Q: What does r2SCAN give for the (01-18) surface of rhombohedral Fe6AlGe [R-3m]?
A: The WF is 4.71 eV.

Task: estimate the r2SCAN+rVV10 result for trigonal PbSn2Te3 [P-3m1].
Answer: V/N 32.5 A^3/atom

Task: estimate the r2SCAN+rVV10 result for the (201) surface of AgBiTe [C2/m] (remark: perhaps lowered by a distortion).
Answer: surface formation energy 0.36 J/m2

Task: estimate the the study of a defect (r2SCAN, against HSE06's band edges, with one trapped carrier's self-interaction removed) result for interstitial Na in orthorhombic LaGaO3 [Pnma].
Answer: defect formation energy at mid-gap under the most favorable growth conditions 4.03 eV and ΔEf of the interstitial (EF at mid-gap, μ of the pure element) 3.13 eV

Task: estimate the r2SCAN+rVV10 result for monoclinic Er2C2Te [C2/c].
Answer: formation energy per atom -0.93 eV per atom

Q: What does r2SCAN give for the (110) surface of MoPt2-type WPt2 (slab: large)?
A: The hydrogen adsorption energy calculated with the r²SCAN functional is -0.54 eV.

Task: estimate the r2SCAN result for the (100) surface of garnet-type Ca3In2Ge3O12 (remark: may be polar).
Answer: surface formation energy 1.64 J/m2

Task: estimate the r2SCAN result for the (001) surface of monoclinic Ca5Au4 [P21/c].
Answer: surface formation energy 0.70 J/m2